DFT results

tetragonal Na<sub>2</sub>HfReO<sub>6</sub> in I4/m, tetragonal by r²SCAN => cell volume per atom 11.9 Å³ per atom
tetragonal Mg<sub>6</sub>AuGa in I4/mmm, tetragonal by r²SCAN => Mg–Au nearest-neighbor distance 2.87 Å, Mg–Ga nearest-neighbor distance 2.87 Å, nearest-neighbour spacing d(Mg–Mg) 2.99 Å